DFT results

In2SeTe (P-3m1), ultrathin sheet, 2L; evGW0@r²SCAN; calculated smallest direct gap 2.162 eV
CoPSe(001) (P2_13), film 11.0 angstroms in thickness; hybrid DFT (HSE06); electron affinity 4.55 eV
scandium indium nitride Sc2InN3 (Pmmn), (100) face, film 9.6 angstroms in thickness; PET-OMAD-S (machine-learned potential); surface energy 2.36 J/m2
Nb3WMo4 intermetallic (P4/mmm), Ta_{Mo} (8-fold site), 6.25% Ta doping; DFT (r2SCAN); lattice constant a 3.206 Å; lattice constant c 12.85 Å; mean distance from the doped site to its 8 nearest neighbours 2.811 Å; change in volume per atom 0.503 %
Cs2GeI4 (I4/mmm), (100) surface, 5.8 Å film; DFT-PBEsol; ionization energy 4.85 eV
HfZn3Ga3 intermetallic (R-3m); DFT (r2SCAN); formation energy -0.19 eV/atom
CoO2Se2Sr2Zn (Cm), F_{O} (next to 1 Zn), substitution level 1/8; r²SCANh (remark: doubtful); net spin moment of the cell 0.000 μB; largest spin moment on one atom 2.301 μB
hafnium germanide Hf3Ge (P1), Ga_{Ge}, substitution level 1/8; DFT (r2SCAN); substitution energy 0.82 eV
Hf2S5SeZr (Cm); DFT (r2SCAN) (remark: doubtful: it includes the strain energy of another functional's geometry); energy of mixing from ZrHf2Se6 and ZrHf2S6 in the P-31m structure 0.772 meV/atom
TaW4Mo intermetallic (P-3m1); DFT (r2SCAN); formation energy -0.08 eV/atom
ScPt2In intermetallic, slab cut parallel to the (110) plane, about 7 Å thick, with cadmium in place of the outermost indium; DFT-PBEsol; density of states within about 0.2 eV of the Fermi level 0.373 states/eV per atom
zeta-Cu10Sn3 (P6_3/m), As_{Sn}, substitution level 1/6; rev-vdW-DF2; density of states within about 0.4 eV of the Fermi level 0.247 states/eV per atom